When the (10-10) surface of TiTe (space group P63/mmc) (ending in Te over 2 Ti) is calculated with r2SCAN, the tensile surface stress τ averaged over in-plane directions is 0.2 N/m.